r²SCAN predicts that BaSrCa$_{4}$P$_{4}$ [C2/m] (remark: doubtful) has a CBM effective mass of 0.66 mₑ.

SOGGA predicts that the I$_{\mathrm{i}}$[0] defect in ScPbIO$_{6}$ [P312] (27-site supercell) has a total magnetic moment per cell of 1 Bohr magnetons and a highest spin magnetic moment among all atomic sites of 0.209 Bohr magnetons.

r²SCAN gives a neutral Al-on-Ga antisite (site 3 of 4) in Ga2AlPSb2 [P1] (36-atom cell, from the pure elements) a ΔE$_{f}$ of -0.3 eV.

r²SCAN predicts that the Pb$_{\mathrm{Sb}}$ defect in Sr$_{4}$SbTe$_{3}$ [Pm$\bar{3}$m] (1 of 4 replaced) has a DOS within ~0.4 eV of E$_{F}$ of 0.472 states/eV per atom.

mBJ predicts that In$_{2}$GaScO$_{6}$ [P1] has a calculated band-gap energy of 4.0 eV.

PET-OMAD-S (machine-learned potential) gives Ta$_{3}$Pt$_{4}$ [I4/mmm] a lowest zone-center optical phonon frequency (negative if imaginary) of 70.64 cm⁻¹.

r2SCAN+SOC predicts that Ge$_{3}$Si$_{7}$C$_{2}$ [Cm] has a DOS within ~0.4 eV of E$_{F}$ of 0.050 states/eV per atom.

GGA-PBEsol gives Sn$_{2}$GeSi [P2$_{1}$/m] an atomic volume of 28 Å³/atom.

r²SCAN predicts that the (100) surface of CaNbO3 [Pnma] (5.6 Å film) has a surface energy σ of 1.3 J m⁻².

HSE predicts that the GaAl$_{2}$As$_{3}$ (100) surface [Pmn2$_{1}$] (thickness t = 8.0 Å) has a nearest-neighbor distance averaged over all atoms of 2.435 Å, a film thickness (nucleus to nucleus) of 6.518 Å and a minimum interatomic distance of 2.422 Å.

GGA-PBEsol gives YIr$_{2}$GaSi [P4/nmm] a DOS within ~0.4 eV of E$_{F}$ of 0.510 states/eV per atom.

r²SCAN gives Co$_{7}$Ni$_{2}$ [P$\bar{3}$1m] a net magnetic moment μ of 1.6 μ_B/atom.

r²SCAN gives the Sb$_{\mathrm{V}}$ defect in 1T-VS$_{2}$ [P$\bar{3}$m1] (1 of 9 replaced) a DOS within ~0.4 eV of E$_{F}$ of 0.378 states/eV per atom, a spin polarisation near the Fermi level of 74.98 %, a total magnetic moment per cell of 8.887 Bohr magnetons and a highest spin magnetic moment among all atomic sites of 1.328 Bohr magnetons.

DFT-LDA predicts that the NiAs-type CoS (10$\bar{1}$0) surface (thickness t = 8.6 Å) (remark: doubtful: it includes the strain energy of another functional's geometry) has a surface energy σ of 0.8 J m⁻².

DFT-LDA gives the Sc$_{4}$Pt$_{2}$AuAg (11$\bar{2}$0) surface [R$\bar{3}$m] (thickness t = 11.7 Å) (remark: doubtful: it includes the strain energy of another functional's geometry) a surface energy σ of 1.5 J m⁻².

r²SCAN gives the In$_{\mathrm{Ga}}$[0] defect (site 3 of 3) in InGa$_{5}$P$_{6}$ [P$\bar{4}$m2] (24-site supercell) a calculated largest energy gap near the Fermi level of 1.688 eV and a calculated energy gap between occupied and unoccupied states of 1.688 eV.

BLYP gives a neutral Br vacancy in a sheet of ScOBr (24-atom cell) (remark: doubtful) a valence band maximum below the vacuum level of 3.9 eV.

GGA-PBEsol predicts that the Hf$_{2}$NbCN$_{2}$ (110) surface [I4mm] (thickness t = 6.7 Å) has a surface energy σ of 1.7 J m⁻².

r²SCAN gives the Ti$_{\mathrm{Zr}}$ defect (14-fold site) in Zr$_{6}$IrTe$_{2}$ [P31m] (1 of 18 replaced) an a of 7.783 Å, a lattice constant c of 3.696 Å, a ⟨d⟩ from the doped site to its 2 NNs of 2.559 Å and a volume change per atom of -1.098 %.

r²SCAN predicts that TaV$_{3}$Pd$_{4}$ [I4mm] has a density of 10.65 g/cc, a nearest-neighbor distance averaged over all atoms of 2.601 Å, an a of 4.433 Å, a lattice constant c of 12.05 Å, an average bond length from Ta to its 14 closest atoms of 2.856 Å and an average bond length from V to its 14 closest atoms of 2.841 Å.

HISS predicts that Ga substituting for Ge (site 2 of 2) in Ge2Si3C3 [Pm] (1 in 8) has a DOS within ~0.4 eV of E$_{F}$ of 0.105 states/eV per atom.

r2SCAN+D3(BJ) predicts that an atomically thin sheet of AgPbI$_{3}$ [Cmc2$_{1}$] (layer count 2) has a nearest-neighbor distance averaged over all atoms of 2.897 Å, a thickness between the outermost atoms of 20.39 Å and an avg. interlayer spacing of 11.46 Å.

HSE predicts that the Au$_{\mathrm{Ti}}$ defect in B11 TiAg (1 of 16 replaced) has a substitution energy of 0.6 eV.

r²SCAN predicts that the (0001) surface of VSn2 [P6222] (4.9 Å film) (remark: doubtful) has a DOS within ~0.2 eV of E$_{F}$ of 0.707 states/eV per atom.

MS1 predicts that the chalcopyrite ZnSiSb$_{2}$ (110) surface (thickness t = 10.7 Å) has an electron affinity of 4.4 eV.

r2SCAN+D3(BJ) gives Al$_{5}$In$_{3}$Se$_{8}$ [Cm] a density of 4.350 g/cc, a nearest-neighbor distance averaged over all atoms of 2.461 Å, an a of 34.03 Å, a b-axis length of 3.827 Å, a lattice constant c of 6.641 Å and a conventional unit-cell parameter β of 101.2 degrees.

r²SCAN gives Ti$_{2}$RuNiGe$_{2}$ [Pmn2$_{1}$] an a of 3.820 Å, a b-axis length of 6.288 Å, a lattice constant c of 7.250 Å, a density of 7.641 g/cc, a nearest-neighbor distance averaged over all atoms of 2.493 Å and a minimum interatomic distance of 2.397 Å.

r²SCAN predicts that the Cu$_{\mathrm{Cr}}$[0] defect in A-site-ordered spinel CuGaCr$_{4}$S$_{8}$ (28-site supercell) (remark: not the ground state) has a total magnetic moment per cell of 19.04 Bohr magnetons and a highest spin magnetic moment among all atomic sites of 2.875 Bohr magnetons.

GGA-PBEsol predicts that Mg$_{3}$In$_{2}$Ga [Cmmm] has a lowest zone-center optical phonon frequency (negative if imaginary) of 57.20 cm⁻¹.

HISS predicts that Cu$_{3}$NiAl$_{6}$ [Amm2] has an atomic volume of 14 Å³/atom.

r2SCAN+rVV10 gives Pd$_{2}$AgCuIn [R3m] a calculated band-gap energy of 0.0 eV.

MACE-MPA-0 (machine-learned potential) gives the H$_{\mathrm{i}}$[0] defect in filled β-Mn-type Mo$_{3}$Ni$_{2}$N (relative to the pure elements, supercell of 24 atoms) a ΔE$_{f}$ of 0.1 eV.